First-principles data

Crystal, Symmetry, System, Theory, Remark, Defect formation enthalpy ΔHf [eV]
ordered Ga0.5Al0.5As0.5Sb0.5, "R3m, no. 160", "neutral As antisite on the Ga site (As_Ga), 28-atom cell, from the pure elements", GGA-PBE, doubtful: it includes the strain energy of another functional's geometry, 1.51